Calculated properties

Compound; Space group; System; Theory; Remark; Net spin moment of the cell [μB]; Largest spin moment on one atom [μB]
Mn2CoAl; F-43m, #216; Au substituting for Co (AuCo), with 12.5% gold; DFT (PBEsol); doubtful: the moment doesn't fit the electron count, so bands are partly filled on this k-mesh; 17.68; 2.524
orthorhombic YAlO3; -; Co substituting for Al (CoAl), sublattice concentration 1/8; r2SCAN meta-GGA; doubtful: two programs disagree under PBEsol; 4; 3.040
Ga2B4As3Sb3; P3m1, #156; neutral As-on-B antisite defect (AsB) (site 2 of 4), supercell of 36 atoms; r2SCAN meta-GGA; doubtful; 0.372; 0.024
wurtzite ZnTe; P63mc; Bi substituting for Zn, 1 in 18; TASK; -; 1; 0.360
AgI; P6_3mc, #186; neutral I monovacancy (VI) (site 2 of 2), supercell of 32 atoms; SCAN+rVV10; doubtful: the moment doesn't fit the electron count, so bands are partly filled on this k-mesh; 0.778; 0.071
TlCrF6; R-3, #148; neutral Xe interstitial (Xe(i)), supercell of 32 atoms; r2SCAN meta-GGA; -; 12; 2.840
CrSeI; P2_1/m, #11; Sb substituting for Se (SbSe), sublattice concentration 1/8; LDA (VWN); -; 23; 2.863
HfSnS4; -; P substituting for S (PS) (next to 1 Hf and 2 Sn) in a sheet, with 12.5% phosphorus; DFT (PBEsol); -; 1; 0.446
t-ZrO2; -; Ga substituting for Zr (GaZr), sublattice concentration 1/8; optB86b-vdW; -; 0.999; 0.104
ordered Ga0.4Al0.6N; R3m, #160; neutral native N interstitial (N(i)), supercell of 40 atoms; r2SCAN meta-GGA; -; 1; 0.416
4H-SnS2; P63mc; Au substituting for Sn, 1 in 18; mBEEF; -; 1; 0.210
K2AgAs; Cmcm, #63; Mn substituting for Ag (MnAg), with 12.5% manganese; DFT (PBEsol); -; 3.999; 3.685